First-principles data

crystal & system & functional & remark & result \\
\hline
H-terminated Si(110) except at the reaction site & reaction Br* + H* → HBr(g) (recombinative desorption) at two bonded surface atoms (Si-Br and Ge-H), slab model with a 1.25 nm² lateral cell & transition-state theory on RPBE//r2SCAN+rVV10 & r2SCAN+rVV10 missed its lab check on barriers; the products lie above the transition state & decadic logarithm of the kinetic constant for passing over the barrier, k in s⁻¹, at 400 °C -1.9; decadic logarithm of the kinetic constant for passing over the barrier, k in s⁻¹, at 600 °C 1.6; decadic logarithm of the kinetic constant for passing over the barrier, k in s⁻¹, at 800 °C 3.9; decadic logarithm of the kinetic constant for passing over the barrier, k in s⁻¹, at 1000 °C 5.4 \\
α-cristobalite SiO$_{2}$(101) surface with a single-silanol density of 4.9 nm⁻² & reaction O-Hf(NEtMe)3* + glycol → O-Hf(NEtMe)2(OCH2CH2OH)* + HNEtMe (co-reactant's ligand exchange; following O-H* + Hf(NEtMe)4 → O-Hf(NEtMe)3* + HNEtMe; the grafted Hf is bonded to one O and one OH of the surface), slab model with a 1.63 nm² lateral cell & transition-state theory on ωB97M-V//r2SCAN+rVV10 & r2SCAN+rVV10 missed its lab check on barriers & log10 of the surface reaction rate constant in s⁻¹, starting from the adsorbed state, at 100 °C 10.5; log10 of the surface reaction rate constant in s⁻¹, starting from the adsorbed state, at 200 °C 10.9; log10 of the surface reaction rate constant in s⁻¹, starting from the adsorbed state, at 300 °C 11.2; log10 of the surface reaction rate constant in s⁻¹, starting from the adsorbed state, at 400 °C 11.4 \\
H-covered Si(001)-2×1 with unrebonded SB steps & reaction Si2H6(g) + H* → Si2H5* + H2(g) (exchange with a surface group; the molecule's Si atom gives one of its own H atoms to the leaving group, and takes the surface's) at a surface Si atom at a step's edge, slab model with a 4.73 nm² lateral cell & transition-state theory on ωB97M-V//r2SCAN+rVV10 with a CCSD(T) cluster correction & not checked against measurements & log10 of the surface reaction rate constant in s⁻¹, starting from the adsorbed state, at 800 °C 3.2; log10 of the surface reaction rate constant in s⁻¹, starting from the adsorbed state, at 1000 °C 4.9 \\
Ge(001)-2×1, otherwise covered with H, at −3.0% in-plane strain & reaction Cl* + H* → HCl(g) (recombinative desorption) with one atom from each of two neighbouring top atoms that aren't dimerised (GeH-Cl and GeH-H), slab model with a 2.41 nm² lateral cell & transition-state theory on HSE06-D3(BJ)//r2SCAN+rVV10 with a ωB97M-V cluster correction & r2SCAN+rVV10 missed its lab check on barriers; a lower path may exist & decadic logarithm of the kinetic constant for passing over the barrier, k in s⁻¹, at 300 °C -5.7; decadic logarithm of the kinetic constant for passing over the barrier, k in s⁻¹, at 400 °C -2.9; decadic logarithm of the kinetic constant for passing over the barrier, k in s⁻¹, at 500 °C -0.8 \\
β-phase Si$_{3}$N$_{4}$(0001) with surface group densities of 6.0 nm⁻² (NH$_{2}$) and 6.0 nm⁻² (NH) & reaction N-H* + Ta(NMe2)5 → N-Ta(NMe2)4* + HNMe2 (first ligand exchange), slab model with a 1.50 nm² lateral cell & transition-state theory on ωB97M-V//r2SCAN+rVV10 & r2SCAN+rVV10 missed its lab check on barriers & log10 of the surface reaction rate constant in s⁻¹, starting from the adsorbed state, at 100 °C -7.7; log10 of the surface reaction rate constant in s⁻¹, starting from the adsorbed state, at 200 °C -3.5; log10 of the surface reaction rate constant in s⁻¹, starting from the adsorbed state, at 300 °C -0.7; log10 of the surface reaction rate constant in s⁻¹, starting from the adsorbed state, at 400 °C 1.3 \\
otherwise clean AlN(11-20) & reaction OH* → O* + H* (decomposition of an adsorbed fragment; the group's H moves to a surface N atom that is three or more bonds from its site, and its O atom bonds to a surface Al atom that is two bonds from its site) at two bonded surface atoms (Al-OH and N-H), simulation box cross-sectional area: 1.07 nm2 & transition-state theory on HSE06-D3(BJ)//r2SCAN+rVV10 & r2SCAN+rVV10 missed its lab check on barriers & barrier-crossing rate constant at 1100 °C expressed as log10(k/s⁻¹) 7.4; barrier-crossing rate constant at 1350 °C expressed as log10(k/s⁻¹) 8.2; barrier-crossing rate constant at 1600 °C expressed as log10(k/s⁻¹) 8.7 \\
clean (110) surface of Cu & reaction MoCl5 → MoCl4* + Cl* (dissociative adsorption), slab model with a 1.08 nm² lateral cell & transition-state theory on rev-vdW-DF2//r2SCAN+rVV10 & r2SCAN+rVV10 missed its lab check on barriers & log10 of the surface reaction rate constant in s⁻¹, starting from the adsorbed state, at 100 °C 10.2; log10 of the surface reaction rate constant in s⁻¹, starting from the adsorbed state, at 200 °C 10.8; log10 of the surface reaction rate constant in s⁻¹, starting from the adsorbed state, at 300 °C 11.2; log10 of the surface reaction rate constant in s⁻¹, starting from the adsorbed state, at 400 °C 11.4 \\